## ordered LaSn0.75Ge0.25 [Cm]
SevenNet-l3i5 (machine-learned potential) results
Voigt–Reuss–Hill shear modulus: 18.30 GPa
Hill-averaged Young's modulus: 49.01 GPa
highest phonon frequency at q = 0 for the cell used in the calculation: 139.8 1/cm
formation energy referenced to the Cmcm phases of LaSn and LaGe: 18.92 meV per atom
Poisson's ratio from the Hill-averaged bulk and shear moduli: 0.339
speed of sound (longitudinal, polycrystalline): 3.382 km/s

## Hf2ZrLiN [P4/mmm]
PET-OMat-S (machine-learned potential) results
Voigt–Reuss–Hill shear modulus: 63.30 GPa
Hill-averaged Young's modulus: 162.8 GPa
stiffness matrix element C11: 233.4 GPa
stiffness matrix element C12: 80.83 GPa
stiffness matrix element C13: 71.85 GPa
stiffness matrix element C33: 223.1 GPa

## Rb2TiBrCl5 [I4mm]
PET-OMAD-S (machine-learned potential) results
Voigt–Reuss–Hill shear modulus: 7.29 GPa
Hill-averaged Young's modulus: 18.29 GPa
highest phonon frequency at q = 0 for the cell used in the calculation: 328.3 1/cm
formation energy referenced to the Fm-3m phases of Rb2TiBr6 and Rb2TiCl6: 1.598 meV per atom
Poisson's ratio from the Hill-averaged bulk and shear moduli: 0.255
speed of sound (longitudinal, polycrystalline): 2.650 km/s

## ordered Ge0.4Sn0.6S1.4Se0.6 [P3m1]
rVV10 results
Voigt–Reuss–Hill shear modulus: 17.78 GPa
Hill-averaged Young's modulus: 45.99 GPa
stiffness matrix element C11: 106.0 GPa
stiffness matrix element C12: 34.64 GPa
stiffness matrix element C13: 20.33 GPa
stiffness matrix element C33: 32.81 GPa

## GeSSe [P-3m1]
rVV10 results
Voigt–Reuss–Hill shear modulus: 16.62 GPa
Hill-averaged Young's modulus: 43.55 GPa
stiffness matrix element C11: 105.2 GPa
stiffness matrix element C12: 43.29 GPa
stiffness matrix element C13: 20.96 GPa
stiffness matrix element C33: 32.44 GPa

## NaBiSTe [R3m]
PET-OMAD-S (machine-learned potential) results
Voigt–Reuss–Hill shear modulus: 19.84 GPa
Hill-averaged Young's modulus: 49.12 GPa
stiffness matrix element C11: 62.58 GPa
stiffness matrix element C12: 20.04 GPa
stiffness matrix element C13: 18.31 GPa
stiffness matrix element C33: 45.85 GPa

## Li3NbTe4 [P-43m]
PET-MAD-S 1.6 (machine-learned potential) results
Voigt–Reuss–Hill shear modulus: 3.40 GPa
Hill-averaged Young's modulus: 8.96 GPa
stiffness matrix element C11: 22.62 GPa
stiffness matrix element C12: 1.12 GPa
stiffness matrix element C44: 1.16 GPa
Poisson's ratio from the Hill-averaged bulk and shear moduli: 0.320

## ordered Ga0.5Al0.5As0.25Sb0.75 [R3m]
PET-OMat-S (machine-learned potential) results
Voigt–Reuss–Hill shear modulus: 29.10 GPa
Hill-averaged Young's modulus: 72.93 GPa
stiffness matrix element C11: 91.91 GPa
stiffness matrix element C12: 29.96 GPa
stiffness matrix element C13: 24.22 GPa
stiffness matrix element C33: 102.3 GPa